Computed values

formula & symmetry & method & remark & result \\
\hline
ordered Nb0.5Ta0.5 & Pm-3m, No. 221 & WC & - & DOS near EF (about ±0.2 eV) 1.409 states/eV per atom; mean Fermi speed 5.702 10⁵ m/s \\
ordered Sc0.8Ga0.2N & R-3m, No. 166 & PBE & doubtful: it includes the strain energy of another functional's geometry & formation energy per atom -1.58 eV per atom \\